compound; symmetry; case; method; remark; result
wurtzite Al0.75Sc0.25N with Y on 8.33% of the cation sites; -; (0001) film at +2% biaxial strain, one quasi-random Al32Sc12Y4N48 cell; r2SCAN+rVV10; not checked against measurements; "static permittivity perpendicular to c (at fixed strain) 10.03; static permittivity along c (at fixed strain) 14.84"
O vacancy near the interface of SiO2 on Si3N4; -; 1.4 Å into the amorphous SiO2 from interface 2, at a site bonded to 2 Si; HSE06; "one site in one model; the defect moves or rebonds away from this site; this method missed its lab check"; "transition level above valence band of amorphous Si3N4 (+2/0) 0.40 eV; transition level below conduction band of amorphous Si3N4 (+2/0) 4.05 eV; transition level above valence band of amorphous SiO2 (+2/0) 2.73 eV; transition level below conduction band of amorphous SiO2 (+2/0) 4.74 eV"
As_2O≡Ga• near Al2O3 on cation-terminated In0.5Ga0.5As(001); -; 0.5 Å into the In0.5Ga0.5As from interface 1, the upper cation-terminated (001) face of In0.5Ga0.5As against Al2O3, total charge 0, reaction: Ga-H → bare Ga + H in a nearby bond; RPBE; "one path at one site in one model; the bonds that change differ from those named; the products have a lower arrangement; not checked against measurements"; "reverse barrier 0.37 eV; reaction energy (final less initial state) 1.16 eV"
cassiterite (tin dioxide); -; H–Ga defect pair (H_i–Ga_Sn), charge 0; r2SCAN; such values missed their lab check; "initial-state O 1s binding-energy shift from the perfect crystal (one atom 1.3 Å from the defect's centre) 1.39 eV; initial-state O 1s binding-energy shift from the perfect crystal (mean over 2 atoms 1.9 Å from the defect's centre) -0.35 eV; initial-state O 1s binding-energy shift from the perfect crystal (mean over 2 atoms 2.5 Å from the defect's centre) -0.30 eV; initial-state O 1s binding-energy shift from the perfect crystal (one atom 2.8 Å from the defect's centre) 0.08 eV; initial-state O 1s binding-energy shift from the perfect crystal (one atom 2.9 Å from the defect's centre) -0.24 eV; initial-state O 1s binding-energy shift from the perfect crystal (mean over 2 atoms 3.4 Å from the defect's centre) 0.10 eV"
amorphous SiO2 surface bearing 4.1 OH groups per nm²; -; "tetrakis(dimethylamido)hafnium adsorbed on a full inhibitor layer of 2,2,6,6-tetramethyl-3,5-heptanedione (enol) (bound by Hthd + OH* → C11H19O2* + H2O; 1.4 per nm²), less one molecule per cell,, 1.45 nm² cell"; r2SCAN+rVV10; "one patch of a glass that a learned potential made; the slab has a lower form"; "shortest distance from the molecule's Hf to the surface's O 2.44 Å; height of the precursor's Hf above the undisturbed layer's top heavy atom -1.3 Å; net Bader charge of the adsorbed molecule 0.02 e"
Cu2O(100) with 5.6 bridging OH per nm² (a model of copper's native oxide); -; "reaction [C6H6N]* + Hf(NMe2)4 → NMe2* + [C6H6N]Hf(NMe2)3 (Hf(NMe2)4 = tetrakis(dimethylamido)hafnium) at a full inhibitor layer of aniline (bound by aniline + OH* → C6H6N* + H2O; 4.2 per nm²), less one molecule per cell,, 1.43 nm² cell"; r2SCAN+rVV10; "not checked against measurements; a higher saddle may lie on the way; an unconfirmed saddle"; "transition-state energy (relative to the separated reactants) 1.63 eV; activation barrier (from the adsorbed state) 2.56 eV"
amorphous InGaZnO4; -; "Zn atom (neighbours O at 1.89, 2.00, 2.01 and 2.14 Å; nearest metal Zn at 3.10 Å), defect-free, quenched sample 6"; HSE06 ΔSCF on r2SCAN geometries; "not checked against measurements; a learned potential made the glass"; core-level Zn 2p binding-energy shift (relative to its element's mean in the defect-free film) -0.28 eV
gaseous LaO; -; name: lanthanum monoxide; binary-encounter-Bethe (BEB) theory on Hartree-Fock orbitals with an ωB97M-V threshold; "not checked against measurements; Hartree-Fock's electronic state may differ from DFT's"; "electron-impact ionization rate coefficient (Maxwellian electrons, kT = 2 eV) 4e-15 m³/s; electron-impact ionization rate coefficient (Maxwellian electrons, kT = 3 eV) 1.3e-14 m³/s; electron-impact ionization rate coefficient (Maxwellian electrons, kT = 5 eV) 3.8e-14 m³/s; electron-impact ionization rate coefficient (Maxwellian electrons, kT = 10 eV) 1e-13 m³/s"
zinc blende Ge0.5Si0.5; -; W substitutional on Si, ordered model, neutral, 2 unpaired electrons; HSE06 (partly with r2SCAN force constants) + T-matrix and Boltzmann transport; "the same calculation in r2SCAN missed its lab check; leaves out scattering by the defect's spin or reorientation; from a small supercell, whose images affect the defect strongly; the real, disordered material conducts heat much less well"; "lattice thermal conductivity at 300 K (1e17 defects/cm³) 130 W/(m K); lattice thermal conductivity at 300 K (1e18 defects/cm³) 117 W/(m K); lattice thermal conductivity at 300 K (1e19 defects/cm³) 81.6 W/(m K); lattice thermal conductivity at 300 K (1e20 defects/cm³) 37.2 W/(m K); lattice thermal conductivity at 300 K (1e21 defects/cm³) 12.7 W/(m K)"
one N atom replacing one O atom in amorphous In-Ga-Zn oxide (In:Ga:Zn atomic ratio 10:1:1); -; mean over sites, Fermi level at the conduction band minimum, against ½N2 and ½O2; DD-PBE0; "a learned potential made the glass; not checked against measurements, and a related check on crystals missed; a single hole may be bound too weakly"; formation energy (charge 0) 4.65 eV
gaseous Ta(OEt)2; -; name: diethoxotantalum; ωB97X-D3(BJ); a ground state's spin is unsure; "Ta-O distance (center to ligand) 1.867 Å; O-Ta-O angle 175 degrees"
isolated Be⁰–Cr⁰ atom pair; -; lowest electronic state found, the interaction energy over the bare nuclei's repulsion; scalar-relativistic r2SCAN; not checked against measurements; "screening function (1.3 Å apart) 0.00615; screening function (1.4 Å apart) 0.00464; screening function (1.5 Å apart) 0.00347; screening function (1.6 Å apart) 0.00254; screening function (1.8 Å apart) 0.000680; screening function (2 Å apart) -0.000610"
polar orthorhombic hafnium oxide; Pca21; interstitial Ni atom; r2SCAN with HSE06 band edges; "a lower state may be missing; less sure for a partly filled d or f shell; an unsure finite-size correction; the carriers may be the host's own; a charge may not be stable; the host's gap may be too narrow"; "transition level above valence band (+4/+3) 0.68 eV; transition level below conduction band (+4/+3) 5.41 eV"
L12 Al3Sc; Pm-3m; Al on Sc's site; RPBE; not checked against measurements; isotropic principal value of the elastic dipole (positive if it expands the crystal) 0.1 eV
Ir(CO)4⁻ formation from gaseous Ir(SiH3)(CO)4 by electron-induced dipolar dissociation with loss of SiH3⁺; -; -; PBE0-D3(BJ)//ωB97X-D3(BJ); not checked against measurements; thermochemical threshold energy at 0 K 8.13 eV
tetragonal (P42/nmc) Hf0.5Zr0.5O2 with Ga on 6.25% of the cation sites and Ta on 6.25% of the cation sites; -; stress-free, one quasi-random Hf14Zr14Ga2Ta2O64 cell; r2SCAN+rVV10; the tetragonal cell is distorted, and is tetragonal only on average; density 8.264 g/cm³
BaRh2Ge2; I4/mmm; r2SCAN structure; PBEsol + Boltzmann transport with a constant relaxation time; "the same calculation in r2SCAN missed its lab check on Hall coefficients for a constant mean free path; the mean Hall coefficient's sign depends on the scattering that is assumed"; "ordinary weak-field Hall coefficient at 295 K (negative if electron-like) (field along a) 10.4 ×10⁻¹⁰ m³/C; ordinary weak-field Hall coefficient at 295 K (negative if electron-like) (field along c) -12.2 ×10⁻¹⁰ m³/C; ordinary weak-field Hall coefficient at 295 K (negative if electron-like) (averaged over directions) 2.87 ×10⁻¹⁰ m³/C"
AlCl3 on 4H-SiC(000-1) terminated by one H atom per surface C atom; -; coverage 1.02 per nm², intact; RPA+rSE@PBEsol//r2SCAN+rVV10; "not checked against measurements; counts from the monomer, though the vapour can be largely dimers"; adsorption energy (negative if bound) -0.45 eV
2L α-In2Se3 (tetrahedral sides outward, AbBcA/BaCcB → AbBcA/CbAaC sliding); -; at -1% biaxial strain, sites lettered from the bottom, anions in capitals; rev-vdW-DF2; not checked against measurements; "2D elastic constant C11 of one layer 70.3 N/m; 2D elastic constant C12 of one layer 28.9 N/m"
Ir(CH2CHCCH2)Cp adsorbed on Ir(211); -; -; rev-vdW-DF2; -; "shortest bond from adsorbate Ir to surface Ir 2.63 Å; shortest bond from adsorbate C to surface Ir 2.03 Å; longest C-C bond length within the adsorbate 1.49 Å; longest Ir-C bond length within the adsorbate 2.23 Å"
gas-phase dissociation MoCpBr2 → MoCpBr + Br; -; -; ωB97M-V//ωB97X-D3(BJ); not checked against measurements; bond dissociation energy at 0 K 3.29 eV
non-crystalline SiO2 with 1 mol of OH per 6 mol of Si (simulation cell Si36O75H6); -; one Xe atom, at one cell's lowest site, centred 3.24 Å from the nearest atom of the undisturbed glass, closest contact Xe to O 3.29 Å, at rest; r2SCAN+rVV10; the glass is a bond-switching model; "Bader charge of Xe 0.04 e; largest displacement of an atom of the glass 0.07 Å; strain energy of the glass 0.02 eV"
aqueous reaction between HF and GeH3-H that breaks the Ge–H bond; -; 3 further explicit waters, etchant at 1 mol/L, direct path with no adduct; PBE0-D3(BJ)/SMD//B3LYP-D4; this method missed its lab check; "Gibbs energy of the reactant complex relative to the separated reactants (25 °C) 23.5 kJ/mol; Gibbs energy of the transition state relative to the separated reactants (Ge-F forms, Ge-H breaks and 4 H transfers, 25 °C) 136.0 kJ/mol; Gibbs energy of the product complex relative to the separated reactants (25 °C) 27.1 kJ/mol"
orthorhombic TiSi2 (titanium disilicide); Fddd; interstitial O atom, with a the shortest axis and c the longest; r2SCAN; -; "relaxation volume (192-site supercell) 9.8 Å³; distance from the defect atom to the nearest Si atom 1.75 Å; Bader charge of the O defect atom -1.71 e"
gas-phase reaction Al(CH3CH(CH2)CH3)2Cl → Al(CH3CH(CH2)CH3)(CH3)Cl + CH3CHCH2; -; -; PBE0-D3(BJ); the same calculation in ωB97M-V missed its lab check on main-group barriers; "activation enthalpy at 298 K (one step) 142.7 kJ/mol; activation entropy at 298 K and 1 bar (one step) -12 J/(mol K)"
orthorhombic Cu3Ge (copper germanide); Pmmn; slip along [010] on the (001) plane, between atomic planes 1.48 Å apart, axes b < c < a; LDA on r2SCAN geometries; not checked against measurements; unstable stacking fault energy (relaxed only along the normal) 1388 mJ/m²
reaction Al(EtCp)(CH3)2* → Al(CH3)2* + (EtCp)* on Al/Co-terminated CoAl(110); -; -; r2SCAN+rVV10//rev-vdW-DF2; "the same calculation in rev-vdW-DF2 missed its lab check; the energy of spin polarization is rev-vdW-DF2's; only an estimate, as no saddle converged; the slab's lower magnetic state isn't used"; "activation barrier from the adsorbed reactant 0.33 eV; energy of the transition state relative to the gas-phase reactant -2.85 eV"
C; Fd-3m; Cl on C's site, charge -1, spin 1, about C2v symmetry, nucleus: C with 4 C at 1.53 to 1.59 Å, 3.7 Å from the atom with the most spin, mean of 2 alike; r2SCAN on HSE06 geometries; in a test radical the isotropic part was over 25% off the all-electron value; "isotropic ¹³C hyperfine coupling a 16.6 MHz; axial ¹³C hyperfine coupling b (A∥ = a + 2b) 0.48 MHz"
HfO2:Y,Ta (6.25 and 6.25 cat%, respectively) in the monoclinic P21/c phase; -; clamped to the polar phase's (001) plane at +2% biaxial strain, in its own lowest orientation, one quasi-random Hf28Y2Ta2O64 cell; r2SCAN; not checked against measurements; "mean static permittivity (at fixed strain) 18.4; static permittivity normal to the film (at fixed strain, with its long axis in the film's plane and its twofold axis in the film's plane) 21.0; mean optical permittivity 4.56; lowest principal static permittivity (at fixed strain) 15.2; middle principal static permittivity (at fixed strain) 18.7; highest principal static permittivity (at fixed strain) 21.1"
coherent, periodic (110) multilayer of perovskite-phase SrTiO3 and CaHfO3; -; 1 and 1 cation planes in turn, stress-free, space group Ccc2, pseudocubic axes a ≤ b; r2SCAN+rVV10; not checked against measurements; "lattice constant a 3.923 Å; lattice constant b 3.923 Å; lattice constant c 4.029 Å; volume per formula unit 62.01 Å³; mean bond angle at the anions that join octahedra 154.2 degrees; largest deviation of a cell angle from 90° 0.1 degrees"
heavily Ge-doped In2O3 (Ia-3) with 3.12% substitution on the In sublattice (9.5×10²⁰ cm⁻³); -; periodic array of neutral dopants, site beside 6 O, at the undoped r2SCAN lattice, site symmetry -3, no spin-orbit coupling; r2SCAN; "the same calculation in HSE06 missed its lab check; another form is close in energy, and other methods may prefer it"; "Fermi level above the valence band edge 2.754 eV; rise of the absorption edge 1.120 eV; optical effective mass of the electrons 0.391 m_e; unscreened plasma energy 1.83 eV"
cubic RuAl (ruthenium aluminide); Pm-3m; in uniaxial strain normal to (110), lateral lattice held; r2SCAN; "run without spin, though a magnetic state lies lower at the highest stress; past the first instability in r2SCAN"; "stiffness of the softest long-wavelength acoustic wave (at 18% tensile strain) 26.9 GPa; stiffness of the softest long-wavelength acoustic wave (at 21% tensile strain) 17.8 GPa"